formula & space group & system & method & remark & result \\
\hline
LaCoBC & P4/nmm & neutral B vacancy, 32-atom cell & PBEsol & - & D(E) averaged from about 0.4 eV below to about 0.4 eV above E_F 0.724 states/eV per atom; total spin magnetic moment of the cell 0.000 μ_B; largest local spin magnetic moment μ_spin 0.000 μ_B \\
SrGaSi & I4₁md & - & r²SCAN & - & D(E) averaged from about 0.4 eV below to about 0.4 eV above E_F 0.396 states/eV per atom \\
YNi₁₂ & I4/mmm & neutral Oᵢ defect, 26-atom cell & r²SCAN & - & D(E) averaged from about 0.4 eV below to about 0.4 eV above E_F 1.053 states/eV per atom; spin polarization near the Fermi level -68.85 %; largest local spin magnetic moment μ_spin 0.756 μ_B \\
TaWS₃Se & P1 & Nb_Ta defect (next to 6 S), 1 in 4 & rVV10 & - & D(E) averaged from about 0.4 eV below to about 0.4 eV above E_F 0.499 states/eV per atom \\
W2V2S7Se & Cm & neutral W vacancy (next to 5 S and 1 Se), 24-atom cell & BEEF-vdW & - & D(E) averaged from about 0.4 eV below to about 0.4 eV above E_F 0.390 states/eV per atom; spin polarization near the Fermi level -24.79 %; total spin magnetic moment of the cell 3.433 μ_B; largest local spin magnetic moment μ_spin 0.818 μ_B \\
Ti₃AuN & Cmcm & - & r²SCAN & - & D(E) averaged from about 0.4 eV below to about 0.4 eV above E_F 0.704 states/eV per atom \\
SrPdP & I4₁md & - & r²SCAN & - & D(E) averaged from about 0.4 eV below to about 0.4 eV above E_F 0.424 states/eV per atom \\
Co2PtPdSi2 & P4mm & Fe substituting for Co, 25% Fe & OFR2 & - & D(E) averaged from about 0.4 eV below to about 0.4 eV above E_F 0.580 states/eV per atom; spin polarization near the Fermi level -49.36 %; total spin magnetic moment of the cell 3.72 μ_B; largest local spin magnetic moment μ_spin 2.400 μ_B \\
Mg₂Au₄AgZn & P4/mmm & - & OFR2 & - & D(E) averaged from about 0.4 eV below to about 0.4 eV above E_F 0.275 states/eV per atom \\
Sc4CN & P2/m & - & vdW-DF2 & - & D(E) averaged from about 0.4 eV below to about 0.4 eV above E_F 0.860 states/eV per atom \\
TaNb₃P₄ & Cm & - & SCAN+rVV10 & doubtful: the average over energy may be far from the value at the Fermi level itself, and can even change the other way & D(E) averaged from about 0.4 eV below to about 0.4 eV above E_F 0.198 states/eV per atom \\
YZnIn₂ & P4/mmm & neutral Y_In defect, 32-atom cell & r²SCAN+D3(BJ) & - & D(E) averaged from about 0.4 eV below to about 0.4 eV above E_F 0.394 states/eV per atom \\
MgSc₂Zn & P4/mmm & neutral Sc_Mg defect, 32-atom cell & PBEsol & - & D(E) averaged from about 0.4 eV below to about 0.4 eV above E_F 1.046 states/eV per atom \\
BaSrGa₂Al₂ & P4mm & neutral V_Ga defect (site 1 of 2), 24-atom cell & r²SCAN+SOC & - & D(E) averaged from about 0.4 eV below to about 0.4 eV above E_F 0.412 states/eV per atom \\
Sc2PtPd & P4/mmm & - & optB88-vdW & - & D(E) averaged from about 0.4 eV below to about 0.4 eV above E_F 0.691 states/eV per atom \\
AgRhF₅ & C2/c & neutral V_F defect (site 3 of 3), 28-atom cell & r²SCAN & - & D(E) averaged from about 0.4 eV below to about 0.4 eV above E_F 0.424 states/eV per atom; spin polarization near the Fermi level -58.76 %; total spin magnetic moment of the cell 3 μ_B; largest local spin magnetic moment μ_spin 0.400 μ_B \\
Sc₃Pt₂Zn₉ & C2/m & - & HSE06 & - & D(E) averaged from about 0.4 eV below to about 0.4 eV above E_F 0.369 states/eV per atom \\
Ag₃Sn₄ & P1̄ & Zn_Ag defect (10-fold site), 1 in 15 & PBEsol & - & D(E) averaged from about 0.4 eV below to about 0.4 eV above E_F 0.377 states/eV per atom \\
BaMg₂Ge₂ & I4/mmm & Pb_Mg defect, 1 in 10 & HSE06 & - & D(E) averaged from about 0.4 eV below to about 0.4 eV above E_F 0.304 states/eV per atom \\
In₆Te₃SeS₄ & P1 & - & LDA & - & D(E) averaged from about 0.4 eV below to about 0.4 eV above E_F 0.245 states/eV per atom \\
GaAl3N2As2 & Pm & - & r²SCAN & - & D(E) averaged from about 0.4 eV below to about 0.4 eV above E_F 0.031 states/eV per atom \\
Ti₂IrO₅ & C2/m & neutral V_Ti defect (site 1 of 2), 48-atom cell & r²SCAN & - & D(E) averaged from about 0.4 eV below to about 0.4 eV above E_F 0.259 states/eV per atom; total spin magnetic moment of the cell 0.000 μ_B; largest local spin magnetic moment μ_spin 0.406 μ_B \\
Ca₂Rh & I4/mcm & - & PBEsol & - & D(E) averaged from about 0.4 eV below to about 0.4 eV above E_F 0.583 states/eV per atom \\
HfTi4Se8Te2 & P-3m1 & neutral Ti interstitial, 45-atom cell & rVV10 & - & D(E) averaged from about 0.4 eV below to about 0.4 eV above E_F 0.546 states/eV per atom \\
Mn₄VFeAl₂ & P4/mmm & - & r²SCAN & doubtful & D(E) averaged from about 0.4 eV below to about 0.4 eV above E_F 0.473 states/eV per atom; spin polarization near the Fermi level -1.50 %; largest local spin magnetic moment μ_spin 3.166 μ_B \\
Sc2SbBi & P63/mmc & P substituting for Sb, 12.5% P & PBEsol & - & D(E) averaged from about 0.4 eV below to about 0.4 eV above E_F 0.323 states/eV per atom \\
SrScAg₂ & P4/mmm & In_Ag defect, 1 in 16 & r²SCAN & - & D(E) averaged from about 0.4 eV below to about 0.4 eV above E_F 0.744 states/eV per atom \\
ScZr2Al & P4/mmm & - & rev-vdW-DF2 & - & D(E) averaged from about 0.4 eV below to about 0.4 eV above E_F 0.959 states/eV per atom \\
Mg₄IrPdGe₂ & P6̄m2 & - & HSE06 & - & D(E) averaged from about 0.4 eV below to about 0.4 eV above E_F 0.150 states/eV per atom; G_VRH 59.45 GPa; modulus of elasticity (Hill average) 148.3 GPa; elastic tensor component C11 217.7 GPa; elastic tensor component C12 108.5 GPa; elastic tensor component C13 30.55 GPa \\
Rh₃Ni₂ & I4/mmm & - & PBEsol & doubtful: the cells may be in different spin or electronic states, so their differences needn't come from the stated change & D(E) averaged from about 0.4 eV below to about 0.4 eV above E_F 1.707 states/eV per atom \\
WTiSi₃C₅ & P3m1 & N_C defect (next to 1 Si and 3 Ti), 1 in 20 & r²SCAN & doubtful: the cells may differ in a second way, such as a distortion that only some of them made, so their differences needn't come from the stated change & D(E) averaged from about 0.4 eV below to about 0.4 eV above E_F 0.281 states/eV per atom \\
HfTi₃Cu₂ & P4mm & - & HSE06 & - & D(E) averaged from about 0.4 eV below to about 0.4 eV above E_F 0.421 states/eV per atom \\